First-principles data

1. Al4 As1 Ga1 N4 (#119), -1.5% [001] uniaxial strain: r2SCAN meta-GGA volume 12.4 Å³/atom
2. Ta1 V2 (#227), in the unit cell of TaMo<sub>2</sub>: PBEsol+SOC density of states within about 0.2 eV of the Fermi level 1.757 states/eV per atom
3. Mo4 Ni1 W1 (#156): r2SCAN meta-GGA density of states within about 0.2 eV of the Fermi level 0.937 states/eV per atom
4. As1 O8 P1 Sr2 Zn1 (#160): DFT (PBEsol) volume 12.5 Å³/atom
5. Ba1 In3 (#221): PET-MAD-S 1.6 (machine-learned potential) bulk modulus 31 GPa
6. Hg2 Mg2 S5 Sn1 (#160): DFT (PBEsol) formation energy -0.68 eV/atom
7. Ag1 Al4 Ba2 Mg1 (#12), -1.6% [010] uniaxial strain: r2SCAN meta-GGA volume 28.3 Å³/atom
8. CaSmPd2As2 (P-3m1): DFT (PBEsol) magnetic moment 0.85 μB/atom
9. Hg3ZnSe2Te2 (R3m): MN12-SX calculated band gap 0.00 eV
10. C2 O1 Ti6 (#136): DFT (PBEsol) volume 12.5 Å³/atom
11. C<sub>4</sub>H<sub>11</sub>NO<sub>2</sub>Se (#31): r2SCAN+D3(BJ) formation energy -0.26 eV/atom
12. MgTi2O4 (Cmcm), -3% biaxial strain in the (001) plane: r2SCAN meta-GGA density of states within about 0.4 eV of the Fermi level 0.391 states/eV per atom, energy relative to the unstrained cell 24.73 meV/atom, mean in-plane stress, positive in tension -13.69 GPa